First-principles data

Crystal & Functional & Result \\
\hline
gas-phase abstraction Ru(EtCp)2 + CH3 → Ru(cyclo[C(CHCH3)CHCHCHCH])(EtCp) + CH4 & ωB97X-D3(BJ) & activation entropy at 298 K and 1 bar relative to the separated reactants on the doublet surface -138.3 J/(mol K); change in zero-point energy on going from the free reactants to the doublet transition state -2.7 kJ/mol \\
gas-phase addition reaction of WOCl$_4$ with N$_2$H$_4$ giving W(NH$_2$NH)(OH)Cl$_4$ & ωB97X-D3(BJ) & entropy of activation at 298 K and 1 bar (singlet pathway, from separated reactants) -184.3 J/(mol K); zero-point energy correction to the activation enthalpy from separated reactants (singlet pathway) -1.8 kJ/mol \\